1. NaGaO2 (R-3m): derived from r2SCAN and from harmonic phonons (PBEsol) volumetric heat capacity at 298 K (PBEsol, harmonic approximation) 3.26 MJ/(m³·K)
2. FeGaS4Tl2 (C2): r2SCAN+rVV10 hole effective mass in the heaviest direction 2.38 m₀, separation ΔE between the top valence band and the next lower band at the hole band edge 0.21 eV, smallest vertical gap to the next band up among states near the conduction band edge 0.01 eV, smallest energy separation to the next band among states near the valence band maximum 0.13 eV
3. Ba2ZnWO6 (Fm-3m): derived from a calculation of effective masses (r2SCAN on HSE06's structure, without spin-orbit coupling) ⟨m*⟩(heavier carrier)/⟨m*⟩(lighter carrier) in r2SCAN 1.49
4. SbTl3 (R-3c): linear response in r2SCAN EPC constant λ calculated with r2SCAN 1.22
5. AlTaTe (P4/nmm): DFT (PBEsol) volume 19.3 Å³ per atom
6. ClLaO4Sb2 (P4/mmm): DFT (r2SCAN) volume 16.8 Å³ per atom
7. tellurium(II) chloride (P21/m): r2SCAN, of the electrons alone optical birefringence 1.095, refraction index 2.770
8. Br4CeCl2Li2 (C2/m): r2SCAN+rVV10 ρ_calc 3.71 g cm⁻³, ΔE vs. competing phases 22 meV per atom, energy of cohesion 3.69 eV/atom
9. mercuric bromoiodide (Pmmn): r2SCAN+D4 ρ_calc 6.07 g cm⁻³, ΔE vs. competing phases 23 meV per atom
10. H3Na2Pt (P42/mmc): linear response in PBEsol electron-phonon mass enhancement parameter λ 0.34
11. Ag6Sr5Te2 (R-3m), wavelength: 633, thickness: 10: r2SCAN+rVV10, for the best-conducting or the mean polarisation lowest plasmon energy ħω_p (highest-conductivity or averaged polarization) 9.58 eV
12. CuILa2Ru (R3m): DFT (r2SCAN) net magnetic moment μ 0.00 Bohr magnetons per atom
13. GaNbO4 (C2/m): hybrid DFT (HSE06) calculated minimum direct band gap 5.42 eV
14. GeNdTi (P4/nmm): DFT (r2SCAN) heat of formation -0.75 eV/atom
15. AgAuMn3 (I4mm): r2SCAN, from the Fermi surface mean plasma energy ħω_p 4.14 eV
16. B2Ga2O6 (P1): DFT (r2SCAN) net magnetic moment μ 0.00 Bohr magnetons per atom
17. Be2F6LiNa (C2/c): DFT (r2SCAN) ρ_calc 2.75 g cm⁻³, ΔE vs. competing phases -13 meV per atom, energy of cohesion 4.92 eV/atom
18. tungsten tetrachloride oxide (I4): r2SCAN+D4 net magnetic moment μ 0.00 Bohr magnetons per atom
19. AuC4Rb (P6/mmm), wavelength: 1064, thickness: 10: DFT (PBE) b* (yellowness/blueness) 3, metric chroma (C*) 4, solar absorptance of a flat surface 66 %, daylight transmittance at a film thickness of 10 nm 56 %, spectral bandwidth of optical hyperbolicity 1.09 eV, reflectivity difference ΔR between polarisations at λ = 1064 nm 74 points
20. Ba3OSi (Pnma), temperature: 300: r2SCAN+rVV10 maximum directional lattice thermal conductivity at 300 K from the Boltzmann transport equation with r2SCAN 1.53 W/m·K, κL (avg., isotopically pure, 300 K, r2SCAN-BTE) 1.48 W/m·K, mode-averaged phonon linewidth normalized by frequency at 300 K in r2SCAN with van der Waals corrections 4.9 %, wave-like tunneling fraction of the lattice thermal conductivity at 300 K from r2SCAN with van der Waals corrections 17 %, proportion of heat-carrying phonon scattering due to four-phonon interactions in an r2SCAN BTE calculation at 300 K 13 %, thermal-conductivity-weighted median phonon mean free path at 300 K from r2SCAN BTE calculations 7.7 nm
21. Cl4Hg5 (C2/m): r2SCAN+rVV10 ρ_calc 7.95 g cm⁻³, ΔE vs. competing phases 14 meV per atom, energy of cohesion 1.64 eV/atom
22. La6PtZn2 (P-62m): DFT (PBEsol) ρ_calc 7.75 g cm⁻³, D(EF) 1.05 per eV per atom
23. AuO2Sc (R-3m): DFT (r2SCAN) ε_inf 6.62, min ω_opt(Γ) 113 cm^-1, frequency of the highest optical mode at the Γ point (LO–TO splitting included) 696 cm^-1
24. IPZn2 (I-42d): DFT (r2SCAN) net magnetic moment μ 0.00 Bohr magnetons per atom